Calculated properties

At the rev-vdW-DF2 level, the band of the bend of OH bonded to Ga (the higher in wavenumber of 2 such; one mode per cell) at the reacting site before the step O-H* + TiCl4 → O-TiCl3* + HCl on amorphous InGaZnO4 with 6.9 OH per nm² (1.2 nm² cell) (remark: not checked against measurements; one small patch, and a learned potential made the glass) shows an integrated IR absorption intensity per cell, polarised along the surface normal of 12 km/mol.
According to PBEsol, the band of the symmetric C-H stretch of CH3 bonded to N (6 modes per cell) at the reacting site after the step O-H* + Hf(NMe2)4 → O-Hf(NMe2)3* + HNMe2 on Si0.5Ge0.5(100), with OH on each dimer's Si and H on its Ge, on alternate sides of the row (1.2 nm² cell) (remark: not checked against measurements; one random arrangement of the alloy; the product may have lower forms) has an integrated IR absorption intensity per cell, polarised along the surface normal of 90 km/mol.
According to rev-vdW-DF2, the band of the symmetric C-H stretch of CH3 bonded to Si (3 modes per cell) at the reacting site after the step N-H* + SiMe3(NMe2) → N-SiMe3* + HNMe2 on amorphous Si<sub>3</sub>N<sub>4</sub> surface carrying 4.3 × 10¹⁴ NH<sub>2</sub>/cm² and 4.3 × 10¹⁴ NH/cm² (1.2 nm² surface cell) (remark: not checked against measurements; one small patch, and a learned potential made the glass; the product may have lower forms) has an integrated IR absorption intensity per cell, polarised along the surface normal of 4.8 km/mol.
At the r2SCAN+rVV10 level, the band of the bend of CH bonded to two C and Ru (mixed with the C-C stretch of CH bonded to two C and Ru; the 4th highest in wavenumber of 6 such; 2 modes per cell) at the reacting site after the step RuCp2 → Ru(C5H5)* + C5H5* on clean Al(111) surface (1.1 nm² surface cell) (remark: not checked against measurements; the product may have lower forms) shows an integrated IR absorption intensity per cell, polarised along the surface normal of 0.1 km/mol.
At the r2SCAN+rVV10 level, the band of the Hf-O stretch of OH bonded to Hf (one mode per cell) at the reacting site before the step O-H* + O-Hf(OH)3* → (O)2Hf(OH)2* + H2O (earlier: HfCl4 binds at O-H and loses Cl as HCl, then H2O replaces the grafted group's Cl with OH, releasing HCl (three times)) on hydroxylated (-111)-oriented monoclinic HfO<sub>2</sub> surface with 2.3 × 10¹⁴ terminal and 2.3 × 10¹⁴ bridging OH per cm² (1.3 nm² surface cell) (remark: not checked against measurements) shows an integrated IR absorption intensity per cell, polarised along the surface normal of 3.2 km/mol.
According to r2SCAN+rVV10, the band of the in-plane vibration of H bonded to three Ru (2 modes per cell) at the reacting site after the step Et* → CH2=CH2* + H* (earlier: Et is adsorbed alone) on bare Ru(0001) (1.0 nm² cell) (remark: not checked against measurements; the product may have lower forms) has an integrated IR absorption intensity per cell, polarised along the surface normal of 0.1 km/mol.
At the PBEsol level, the band of the symmetric Si-N stretch of N bonded to two C and Si (mixed with the Si-C stretch of CH3 bonded to Si; symmetric N-C stretch of CH3 bonded to N; one mode per cell) at the reacting site after the step O-H* + SiMe2(NMe2)2 → O-SiMe(NMe2)2* + CH4 on low-cristobalite SiO<sub>2</sub>(101) (single-silanol coverage: 4.9 nm⁻²) (1.6 nm² surface cell) (remark: not checked against measurements; the product may have lower forms; less sure, as it couples to atoms that were held; rough, from few k-points) shows an IR intensity per cell summed over both in-plane directions of 24 km/mol.
According to rev-vdW-DF2, the band of the antisymmetric N-C stretch of CH3 bonded to N (mixed with the rock of CH3 bonded to N; one mode per cell) at the reacting site before the step NMe2* → NMe* + CH3* (earlier: NMe2 is adsorbed alone) on clean Mo(110) surface (1.1 nm² surface cell) (remark: not checked against measurements) has an integrated IR absorption intensity per cell, polarised along the surface normal of 0.0 km/mol.
According to r2SCAN+rVV10, the band of the antisymmetric C-H stretch of CH3 bonded to Si (2 modes per cell) at the reacting site after the step SiH3CH3(g) → SiH2CH3* + H* (at the two atoms of one dimer (bare Si and bare Ge)) on pristine Si(001)(2×1) (2.4 nm² surface cell) (remark: not checked against measurements; the product may have lower forms) has an integrated IR absorption intensity per cell, polarised along the surface normal of 2.7 km/mol.
According to rev-vdW-DF2, the band of the symmetric Co-Mo stretch of Mo bonded to Cl, four Co and two O (mixed with the motion of the slab's own bonds; one mode per cell) at the reacting site after the step MoO2Cl2 → MoO2Cl* + Cl* on clean Co(0001) surface (0.8 nm² surface cell) (remark: not checked against measurements; the product may have lower forms; less sure, as it couples to atoms that were held) has an integrated IR absorption intensity per cell, polarised along the surface normal of 0.1 km/mol.
According to PBEsol, the band of the C-H stretch of CH3 bonded to N (the higher in wavenumber of 2 such; 2 modes per cell) at the reacting site after the step SiMe2(NMe2)2 → SiMe2(NMe2)* + NMe2* on clean α-Al<sub>2</sub>O<sub>3</sub>(0001) surface (1.4 nm² surface cell) (remark: not checked against measurements; other bonds also changed, which the equation doesn't show; the product may have lower forms; rough, from few k-points) has an IR intensity per cell summed over both in-plane directions of 28 km/mol.
According to PBEsol, the band of the symmetric C-H stretch of CH3 bonded to Si (one mode per cell) at the reacting site after the step SiH3CH3(g) → SiH2CH3* + H* (at the two atoms of one dimer (bare Ge and bare Ge)) on pristine Ge(001)(2×1) (2.6 nm² surface cell) (remark: not checked against measurements; the product may have lower forms; rough, from few k-points) has an IR intensity per cell summed over both in-plane directions of 4.1 km/mol.